Formula & Space group & System & Theory & Remark & Result \\
\hline
wurtzite AlN & P63mc & W on Al's site, charge +1, 2 unpaired electrons, no free-carrier scattering, averaged over directions & PBEsol (partly with r²SCAN force constants) + T-matrix and Boltzmann transport & the same calculation in r2SCAN missed its lab check on dopants that give free carriers; the defect's scattering is probably a little low; leaves out scattering by the defect's spin or reorientation & lattice thermal conductivity (LTC) with 1 × 10^17 defects/cm^3 at T = 300 K 309 W/(m·K); κ_lat(300 K) at a defect concentration of 1×10¹⁸ cm⁻³ 289 W/(m·K); κL at 300 K with 1 × 10¹⁹ defects/cm³ 218 W/(m·K); phonon thermal conductivity at 300 K and a defect density of 1 × 10²⁰ cm⁻³ 97.1 W/(m·K); κph (T = 300 K, n_def = 1 × 10²¹ cm⁻³) 24.3 W/(m·K) \\
4H-SiC & P6_3mc & Au substitutional on C, 4H phase, defect on the C h site, charge state +1, without free-carrier scattering, orientationally averaged & HSE06 (partly with r²SCAN force constants) + T-matrix and Boltzmann transport & the same calculation in r2SCAN missed its lab check on dopants that give free carriers; the defect's scattering is probably a little low; from a small supercell, whose images affect the defect strongly & lattice thermal conductivity (LTC) with 1 × 10^17 defects/cm^3 at T = 300 K 466 W/(m·K); κ_lat(300 K) at a defect concentration of 1×10¹⁸ cm⁻³ 427 W/(m·K); κL at 300 K with 1 × 10¹⁹ defects/cm³ 271 W/(m·K); phonon thermal conductivity at 300 K and a defect density of 1 × 10²⁰ cm⁻³ 84.8 W/(m·K) \\
MgO & Fm-3m & C substitutional on O, neutral charge state, spin magnetic moment 2 μB & HSE06 (partly with r²SCAN force constants) + T-matrix and Boltzmann transport & the same calculation in r2SCAN missed its lab check; leaves out scattering by the defect's spin or reorientation; the change in the bonds probably reaches beyond the atoms calculated & lattice thermal conductivity (LTC) with 1 × 10^17 defects/cm^3 at T = 300 K 54.9 W/(m·K); κ_lat(300 K) at a defect concentration of 1×10¹⁸ cm⁻³ 54.7 W/(m·K); κL at 300 K with 1 × 10¹⁹ defects/cm³ 53.7 W/(m·K); phonon thermal conductivity at 300 K and a defect density of 1 × 10²⁰ cm⁻³ 46.0 W/(m·K); κph (T = 300 K, n_def = 1 × 10²¹ cm⁻³) 25.5 W/(m·K) \\
cubic AlP & - & Na substitutional on Al, -2 charge state, excluding phonon scattering by free carriers & PBEsol (partly with r²SCAN force constants) + T-matrix and Boltzmann transport & the same calculation in r2SCAN missed its lab check on dopants that give free carriers; the defect's scattering is probably a little low & lattice thermal conductivity (LTC) with 1 × 10^17 defects/cm^3 at T = 300 K 82.2 W/(m·K); κ_lat(300 K) at a defect concentration of 1×10¹⁸ cm⁻³ 79.2 W/(m·K); κL at 300 K with 1 × 10¹⁹ defects/cm³ 66.3 W/(m·K); phonon thermal conductivity at 300 K and a defect density of 1 × 10²⁰ cm⁻³ 37.9 W/(m·K); κph (T = 300 K, n_def = 1 × 10²¹ cm⁻³) 13.9 W/(m·K) \\
C & Fd-3m & Na on a lattice site, 1 × 10^20 defects per cm^3, each with charge +1 and 2 unpaired electrons, no phonon scattering by free carriers & HSE06 (partly with r²SCAN force constants) + T-matrix and Boltzmann transport & the same calculation in r2SCAN missed its lab check on dopants that give free carriers; leaves out scattering by the defect's spin or reorientation; rough, as its spin state depends on the k-points & phonon thermal conductivity at 300 K with the defect's mass mismatch but unchanged force constants 1460 W/(m·K); lattice thermal conductivity κL at 300 K including only the force-constant perturbation of the defect 638 W/(m·K) \\
diamond cubic Si & Fd-3m & Ag on Si's site, charge +1, no free-carrier scattering & PBEsol (partly with r²SCAN force constants) + T-matrix and Boltzmann transport & the same calculation in r2SCAN missed its lab check on dopants that give free carriers; may not be converged in the phonon mesh; rough, as its electronic state depends on the k-points; the force constants are rough; sensitive to a small gap between the defect's levels & lattice thermal conductivity (LTC) with 1 × 10^17 defects/cm^3 at T = 300 K 129 W/(m·K); κ_lat(300 K) at a defect concentration of 1×10¹⁸ cm⁻³ 117 W/(m·K); κL at 300 K with 1 × 10¹⁹ defects/cm³ 82.4 W/(m·K); phonon thermal conductivity at 300 K and a defect density of 1 × 10²⁰ cm⁻³ 35.7 W/(m·K) \\
BN & F-43m & interstitial C, charge +1, 1 unpaired electron, no free-carrier scattering, 1e20 defects/cm³ & HSE06 (partly with r²SCAN force constants) + T-matrix and Boltzmann transport & the same calculation in r2SCAN missed its lab check on dopants that give free carriers; the defect's scattering is probably a little low; leaves out scattering by the defect's spin or reorientation; from a small supercell, whose images affect the defect strongly & LTC at 300 K with the defect modelled as massless and altering only the interatomic force constants 431 W/(m·K) \\
alpha-Al2O3 & R-3c & interstitial Mg, charge +2, no free-carrier scattering, 1e20 defects/cm³, averaged over directions & r²SCAN + T-matrix and Boltzmann transport & this method missed its lab check on dopants that give free carriers; the defect's scattering is probably a little low & lattice thermal conductivity at 300 K with a boundary scattering length of 20 nm 10.9 W/(m·K); lattice thermal conductivity at 300 K with a boundary scattering length of 100 nm 17.8 W/(m·K); lattice thermal conductivity at 300 K with a boundary scattering length of 1000 nm 26.8 W/(m·K) \\
beta-Ga2O3 & - & C substitutional on Ga, tetrahedral Ga site, charge +1, C relaxed off the site, no free-carrier scattering, 1e20 defects/cm³, axes b < c < a & HSE06 (partly with r²SCAN force constants) + T-matrix and Boltzmann transport & the same calculation in r2SCAN missed its lab check on dopants that give free carriers; the defect's scattering is probably a little low & a-axis phonon thermal conductivity at 300 K 10.0 W/(m·K); lattice thermal conductivity along the b axis at 300 K 15.7 W/(m·K); κ_lat normal to the ab plane at 300 K 13.7 W/(m·K) \\
hexagonal GaN & - & Ca substitutional on Ga, -1 charge state, 1 × 10²⁰ defects per cm³, excluding scattering by free carriers, isotropic average & HSE06 (partly with r²SCAN force constants) + T-matrix and Boltzmann transport & the same calculation in r2SCAN missed its lab check on dopants that give free carriers; the defect's scattering is probably a little low & lattice thermal conductivity at 300 K with a boundary scattering length of 20 nm 18.1 W/(m·K); lattice thermal conductivity at 300 K with a boundary scattering length of 100 nm 42.8 W/(m·K); lattice thermal conductivity at 300 K with a boundary scattering length of 1000 nm 81.1 W/(m·K) \\
ZnInGaO4 & R3m & Fe substitutional on Ga, ordered cell, q = +1, 4 unpaired spins, no phonon-electron scattering, n_def = 1e20 cm⁻³, isotropic average & PBEsol (partly with r²SCAN force constants) + T-matrix and Boltzmann transport & the same calculation in r2SCAN missed its lab check on dopants that give free carriers; leaves out scattering by the defect's spin or reorientation; the change in the bonds probably reaches beyond the atoms calculated; the real, disordered material conducts heat much less well & phonon thermal conductivity at 300 K with the defect's mass mismatch but unchanged force constants 23.1 W/(m·K) \\
beta-Si3N4 & P63/m & Mn on Si's site, charge -2, 5 unpaired electrons, no free-carrier scattering, averaged over directions & r²SCAN + T-matrix and Boltzmann transport & this method missed its lab check on dopants that give free carriers; the defect's scattering is probably a little low; leaves out scattering by the defect's spin or reorientation; may not be converged in the phonon mesh; this method makes the pure crystal's conductivity far too high & lattice thermal conductivity (LTC) with 1 × 10^17 defects/cm^3 at T = 300 K 204 W/(m·K); κ_lat(300 K) at a defect concentration of 1×10¹⁸ cm⁻³ 196 W/(m·K); κL at 300 K with 1 × 10¹⁹ defects/cm³ 153 W/(m·K); phonon thermal conductivity at 300 K and a defect density of 1 × 10²⁰ cm⁻³ 73.5 W/(m·K) \\
cubic BAs & - & Sn substitutional on As, -1 charge state, excluding phonon scattering by free carriers & r²SCAN + T-matrix and Boltzmann transport & this method missed its lab check on dopants that give free carriers & lattice thermal conductivity (LTC) with 1 × 10^17 defects/cm^3 at T = 300 K 1430 W/(m·K); κ_lat(300 K) at a defect concentration of 1×10¹⁸ cm⁻³ 1260 W/(m·K); κL at 300 K with 1 × 10¹⁹ defects/cm³ 655 W/(m·K); phonon thermal conductivity at 300 K and a defect density of 1 × 10²⁰ cm⁻³ 193 W/(m·K); κph (T = 300 K, n_def = 1 × 10²¹ cm⁻³) 72.8 W/(m·K) \\
bixbyite In2O3 & - & As substitutional on O, off-centre As configuration, q = +1, n_def = 1 × 10^20 cm^-3, phonon–electron scattering omitted & HSE06 (partly with r²SCAN force constants) + T-matrix and Boltzmann transport & the same calculation in r2SCAN missed its lab check on dopants that give free carriers; the defect's scattering is probably a little low & lattice thermal conductivity κL at 300 K including only the force-constant perturbation of the defect 9.93 W/(m·K) \\
alpha-BeO & - & N substitutional on O, -1 charge state, 1 × 10²⁰ defects per cm³, excluding scattering by free carriers, isotropic average & r²SCAN + T-matrix and Boltzmann transport & this method missed its lab check on dopants that give free carriers; the defect's scattering is probably a little low; the change in the bonds probably reaches beyond the atoms calculated & lattice thermal conductivity κL at 300 K including only the force-constant perturbation of the defect 295 W/(m·K) \\
zinc-blende GaP & F-43m & Si on P's site, charge -1, no free-carrier scattering, 1e20 defects/cm³ & HSE06 (partly with r²SCAN force constants) + T-matrix and Boltzmann transport & the same calculation in r2SCAN missed its lab check on dopants that give free carriers; the defect's scattering is probably a little low & lattice thermal conductivity κL at 300 K including only the force-constant perturbation of the defect 96.8 W/(m·K) \\
zinc-blende GaSb & F-43m & Sn on Ga's site, charge +1, no free-carrier scattering & r²SCAN + T-matrix and Boltzmann transport & this method missed its lab check on dopants that give free carriers; the defect's scattering is probably a little low & lattice thermal conductivity (LTC) with 1 × 10^17 defects/cm^3 at T = 300 K 36.2 W/(m·K); κ_lat(300 K) at a defect concentration of 1×10¹⁸ cm⁻³ 36.1 W/(m·K); κL at 300 K with 1 × 10¹⁹ defects/cm³ 35.2 W/(m·K); phonon thermal conductivity at 300 K and a defect density of 1 × 10²⁰ cm⁻³ 29.0 W/(m·K); κph (T = 300 K, n_def = 1 × 10²¹ cm⁻³) 15.3 W/(m·K) \\
c-BP & - & Ta substitutional on B, neutral charge state, spin moment 2 μB, defect density 1×10²⁰ cm⁻³ & r²SCAN + T-matrix and Boltzmann transport & this method missed its lab check; leaves out scattering by the defect's spin or reorientation & phonon thermal conductivity at 300 K with the defect's mass mismatch but unchanged force constants 123 W/(m·K); lattice thermal conductivity κL at 300 K including only the force-constant perturbation of the defect 168 W/(m·K) \\
cubic GaAs & - & Sb substitutional on Ga, 1 × 10²⁰ cm⁻³ defects in the +1 charge state, 1 unpaired electron each, excluding scattering by free carriers & PBEsol (partly with r²SCAN force constants) + T-matrix and Boltzmann transport & the same calculation in r2SCAN missed its lab check on dopants that give free carriers; leaves out scattering by the defect's spin or reorientation; from a small supercell, whose images affect the defect strongly & phonon thermal conductivity at 300 K with the defect's mass mismatch but unchanged force constants 29.8 W/(m·K) \\
zinc-blende AlSb & - & Cu substitutional on Al, -2 charge state, excluding phonon scattering by free carriers & PBEsol (partly with r²SCAN force constants) + T-matrix and Boltzmann transport & the same calculation in r2SCAN missed its lab check on dopants that give free carriers; the defect's scattering is probably a little low & lattice thermal conductivity (LTC) with 1 × 10^17 defects/cm^3 at T = 300 K 40.7 W/(m·K); κ_lat(300 K) at a defect concentration of 1×10¹⁸ cm⁻³ 40.5 W/(m·K); κL at 300 K with 1 × 10¹⁹ defects/cm³ 38.4 W/(m·K); phonon thermal conductivity at 300 K and a defect density of 1 × 10²⁰ cm⁻³ 28.2 W/(m·K); κph (T = 300 K, n_def = 1 × 10²¹ cm⁻³) 13.7 W/(m·K) \\
diamond-cubic Ge & Fd-3m & Cu on a lattice site, -3 charge state, excluding phonon scattering by free carriers & PBEsol (partly with r²SCAN force constants) + T-matrix and Boltzmann transport & the same calculation in r2SCAN missed its lab check on dopants that give free carriers; from a small supercell, whose images affect the defect strongly; the host's gap nearly or wholly closes in this functional; sensitive to a small gap between the defect's levels & lattice thermal conductivity (LTC) with 1 × 10^17 defects/cm^3 at T = 300 K 49.9 W/(m·K); κ_lat(300 K) at a defect concentration of 1×10¹⁸ cm⁻³ 49.4 W/(m·K); κL at 300 K with 1 × 10¹⁹ defects/cm³ 45.5 W/(m·K); phonon thermal conductivity at 300 K and a defect density of 1 × 10²⁰ cm⁻³ 31.7 W/(m·K); κph (T = 300 K, n_def = 1 × 10²¹ cm⁻³) 14.3 W/(m·K) \\
zinc-blende InP & F-43m & O substitutional on P, charge state -1, free-carrier scattering neglected, defect concentration 1 × 10²⁰ cm⁻³ & PBEsol (partly with r²SCAN force constants) + T-matrix and Boltzmann transport & the same calculation in r2SCAN missed its lab check on dopants that give free carriers; the defect's scattering is probably a little low; from a small supercell, whose images affect the defect strongly & lattice thermal conductivity at 300 K with a boundary scattering length of 20 nm 3.53 W/(m·K); lattice thermal conductivity at 300 K with a boundary scattering length of 100 nm 7.62 W/(m·K); lattice thermal conductivity at 300 K with a boundary scattering length of 1000 nm 15.6 W/(m·K) \\
monoclinic HfO2 & P21/c & Si on Hf's site, neutral, Si relaxed off the site, averaged over directions & PBEsol (partly with r²SCAN force constants) + T-matrix and Boltzmann transport & the same calculation in r2SCAN missed its lab check; the host's anharmonic force constants fit less well than usual; rough, as an atom is too loosely held to be harmonic & lattice thermal conductivity (LTC) with 1 × 10^17 defects/cm^3 at T = 300 K 13.1 W/(m·K); κ_lat(300 K) at a defect concentration of 1×10¹⁸ cm⁻³ 12.9 W/(m·K); κL at 300 K with 1 × 10¹⁹ defects/cm³ 11.6 W/(m·K); phonon thermal conductivity at 300 K and a defect density of 1 × 10²⁰ cm⁻³ 7.43 W/(m·K); κph (T = 300 K, n_def = 1 × 10²¹ cm⁻³) 2.58 W/(m·K) \\